Crystal  Symmetry  Case  Theory  Remark  Result
orthorhombic barium vanadium trisulfide  -  (1 1 0) surface plane, 11.5 Å film  PBEsol  -  workfunction 3.45 eV
orthorhombic lanthanum copper oxide  -  Al atom occupying a Cu lattice site (Al_Cu), 1 in 4  HSE06  -  density of electronic states g(E) within roughly 0.4 eV on either side of the Fermi level 0.040 states/eV per atom
cubic Y6In2N  Fm-3m, cubic  -  r2SCAN+SOC  doubtful  density of electronic states g(E) within roughly 0.4 eV on either side of the Fermi level 0.746 states/eV per atom
rhombohedral BaSrOsRhO6  R3, rhombohedral  -  WC  doubtful: it includes the strain energy of another functional's geometry  ΔH_f -1.76 eV atom⁻¹
rhombohedral Al4Hf2ZrC6  R3m, rhombohedral  neutral antisite Zr on the Hf sublattice (Zr_Hf) (site 1 of 2), 52-atom cell, from the pure elements  mBEEF  doubtful: it includes the strain energy of another functional's geometry  defect formation energy 0.07 eV
trigonal Sr6SiSn2  P31m, trigonal  -  r²SCAN  -  lattice parameter a 8.734 Å; length of lattice vector c 5.010 Å
orthorhombic Ag3PSe4  Pmn2_1, orthorhombic  Au atom occupying an Ag lattice site (Au_Ag) (site 1 of 2), 8.33% Au  r²SCAN  -  lattice parameter a 7.930 Å; cell length b 7.350 Å; length of lattice vector c 6.679 Å; mean distance between the dopant and its 6 nearest neighbours 2.814 Å; relative change in volume per atom -0.214 %
tetragonal Mg4AuCu  I422, tetragonal  -  HSE12  -  density of electronic states g(E) within roughly 0.4 eV on either side of the Fermi level 0.293 states/eV per atom